Computed values

Formula; Space group; Case; Functional; Energy relative to the R3 order with 71% unlike pairs [meV/atom]
LiBi2NbO6; R3; R3 order with 50% unlike pairs; PET-MAD-S 1.6 (machine-learned potential); 17.65